| crystal | system | method | remark | result |
|---|---|---|---|---|
| amorphous In-Ga-Zn-O (In:Ga:Zn = 10:1:1) | In atom (bonded to 5 O; 3.75 Å from the defect) at interstitial H (charge -1; as a hydroxyl; nearest metals In at 2.7 Å, In at 2.8 Å, Zn at 2.9 Å, In at 3.2 Å and In at 3.3 Å) | HSE06 on r2SCAN geometries | such values missed their lab check, which had only other elements; a learned potential made the glass; it may ionize in a larger cell; metals trap two of the electrons, and in HSE06 such forms are almost never as stable as charge +1 | C_Q(¹¹⁵In) -209 MHz |
| amorphous InGaO_x (In/Ga = 2/1) | In atom (bonded to 5 O at 2.03 to 2.22 Å), pristine, quenched model 6 | HSE06 on r2SCAN geometries | such values missed their lab check, which had only other elements; a learned potential made the glass | C_Q(¹¹⁵In) -215 MHz |
| amorphous In-Zn oxide (In:Zn = 5:1) | In atom (bonded to 5 O at 2.07 to 2.23 Å), defect-free, quenched sample 5 | HSE06 on r2SCAN geometries | such values missed their lab check, which had only other elements; a learned potential made the glass | C_Q(¹¹⁵In) -158 MHz |
| amorphous InZnO_x (In/Zn = 2/1) | In atom (bonded to 4 O at 2.05 to 2.17 Å), pristine, quenched model 4 | HSE06 on r2SCAN geometries | such values missed their lab check, which had only other elements; a learned potential made the glass | C_Q(¹¹⁵In) -304 MHz |
| amorphous In2O3 | In atom (bonded to 5 O; to 6 O without the defect; 2.88 Å from the defect) at interstitial H (charge -1; as H on metal; nearest metals In at 1.9 Å, In at 2.1 Å, In at 2.9 Å, In at 3.3 Å and In at 3.4 Å) | HSE06 on r2SCAN geometries | such values missed their lab check, which had only other elements; a learned potential made the glass; usually not the lowest form at this charge | C_Q(¹¹⁵In) -191 MHz |
| amorphous In-Ga-Zn-O (In:Ga:Zn = 3:2:1) | In atom (bonded to 5 O at 2.08 to 2.27 Å), pristine, quenched model 5 | HSE06 on r2SCAN geometries | such values missed their lab check, which had only other elements; a learned potential made the glass | C_Q(¹¹⁵In) 300 MHz |
| amorphous In-Zn oxide (In:Zn = 1:1) | In atom (bonded to 6 O at 2.10 to 2.35 Å), defect-free, quenched sample 5 | HSE06 on r2SCAN geometries | such values missed their lab check, which had only other elements; a learned potential made the glass | C_Q(¹¹⁵In) 161 MHz |
| amorphous In-Ga-Zn-O (In:Ga:Zn = 2:3:1) | In atom (bonded to 6 O; to 5 O without the defect; 2.66 Å from the defect) at interstitial H (charge -1; as a hydroxyl; nearest metals In at 2.6 Å, In at 2.7 Å, In at 2.7 Å, In at 2.8 Å and In at 2.9 Å) | HSE06 on r2SCAN geometries | such values missed their lab check, which had only other elements; a learned potential made the glass; it may ionize in a larger cell; metals trap two of the electrons, and in HSE06 such forms are almost never as stable as charge +1; includes a lasting rearrangement of the glass | C_Q(¹¹⁵In) 177 MHz |
| amorphous In-Ga-Zn-O (In:Ga:Zn = 3:1:1) | In atom (bonded to 4 O and 1 H; to 5 O without the defect; 1.79 Å from the defect) at an O vacancy holding one H (charge +1; as H on metal; the missing O was bonded to 2 In and 2 Zn; nearest metals Zn at 1.5 Å, In at 2.2 Å, In at 2.3 Å, Zn at 2.3 Å and Zn at 3.4 Å) | HSE06 on r2SCAN geometries | such values missed their lab check, which had only other elements; a learned potential made the glass | C_Q(¹¹⁵In) -337 MHz |
| amorphous InGaO_x (In/Ga = 1/1) | In atom (bonded to 5 O at 2.04 to 2.42 Å), pristine, quenched model 5 | HSE06 on r2SCAN geometries | such values missed their lab check, which had only other elements; a learned potential made the glass | C_Q(¹¹⁵In) -378 MHz |
| amorphous InGaO_x (In/Ga = 3/1) | In atom (bonded to 6 O at 2.07 to 2.43 Å), pristine, quenched model 5 | r²SCAN | such values missed their lab check, which had only other elements; a learned potential made the glass | C_Q(¹¹⁵In) 344 MHz; electric field gradient asymmetry parameter 0.73 |
| amorphous In-Ga-Zn-O (In:Ga:Zn = 4:1:1) | In atom (bonded to 5 O; 3.97 Å from the defect) at an O vacancy (charge 0; the missing O was bonded to 3 In and 2 Zn; nearest metals In at 1.5 Å, In at 2.3 Å, In at 2.4 Å, Zn at 2.4 Å and Zn at 2.5 Å) | r²SCAN | such values missed their lab check, which had only other elements; a learned potential made the glass | C_Q(¹¹⁵In) -159 MHz; electric field gradient asymmetry parameter 0.79 |
| amorphous InZnO_x (In/Zn = 1/3) | In atom (bonded to 6 O; 2.76 Å from the defect) at interstitial H (charge +1; as a hydroxyl; nearest metals Zn at 2.3 Å, Zn at 2.5 Å, In at 2.8 Å, In at 2.8 Å and In at 3.0 Å) | HSE06 on r2SCAN geometries | such values missed their lab check, which had only other elements; a learned potential made the glass; includes a lasting rearrangement of the glass | C_Q(¹¹⁵In) 29 MHz |